Ba2SbO4 [C2/m]
functional: DFT-r2SCAN
atomic volume: 17.4 A^3/atom

AgInS2 [R-3m]
functional: r2SCAN, of the electrons alone, at long wavelengths
refractive index: 3.076
birefringence: 0.006
experiment: AgInS2 (chalcopyrite, I-42d): refractive index 2.5

Ag2Al3 [P-3m1]
functional: DFT-r2SCAN
ΔHf: 0.05 eV/atom

shandite-type Ni3Pb2Se2 [R-3m]
functional: DFT-r2SCAN
density: 9.39 g/cm^3
energy relative to competing phases: 115 meV atom⁻¹
E_coh: 3.79 eV/atom
density of states at the Fermi level: 0.48 per eV per atom

ScP3O8F2 [P1]
functional: DFT-r2SCAN
atomic volume: 13.7 A^3/atom

HfTiN2 [R-3m]
functional: DFT-r2SCAN
atomic volume: 10.6 A^3/atom

Cs2TlSbI6 [Fm-3m]
functional: DFT-HSE06
atomic volume: 51.2 A^3/atom

CaCu2Si [P6_3/mmc]
functional: DFT-r2SCAN
electrical resistivity of a square nanowire 8 nm wide at room temperature (r2SCAN): 18.0 micro-ohm cm